Calculated properties

Calculations on an O atom (bonded to 1 In and 3 Zn; 2.71 Å from the defect) at an O vacancy (charge 0; the missing O was bonded to 1 In, 1 Ga and 2 Zn; nearest metals Ga at 1.5 Å, In at 1.9 Å, Zn at 2.2 Å, Zn at 2.5 Å and In at 3.5 Å) in InGaZnO<sub>4</sub> (amorphous, quench rate = 270 K/ps) with LAK on r2SCAN geometries (remark: such values missed their lab check; a learned potential made the glass) yield a quadrupole coupling C_Q of ¹⁷O of 1.78 MHz.